Simulation summary

| formula | space group | method | net spin moment μS from a spin-orbit calculation [μB per formula unit] |
|---|---|---|---|
| tetragonal Ga₂Ni₉Hf | P4/mmm | DFT-r2SCAN | 1.41 |
| tetragonal BiIn₂Ba₅ | I4/mcm | DFT-r2SCAN | 2.32 |